formula; symmetry; theory; result
ZnCrP₂O₇; P2₁/c, no. 14; r²SCAN+U shifted to the HSE06 gap; "optical absorption edge at 1 μm⁻¹ (direct transitions only) 3.89 eV; theoretical blueshift of the absorption onset from the bandgap 0.05 eV; optical absorption edge at 10 μm⁻¹ (direct transitions only) 7.41 eV; α at 589 nm (direct transitions only) 0.00 per μm; maximum theoretical PV efficiency for a 0.5-micrometer-thick absorber (direct absorption only) 0.1 %"
LiMn₃CrO₈ (lithium manganese chromium oxide); R3m, no. 160; r²SCAN+U; net magnetization 1.03 T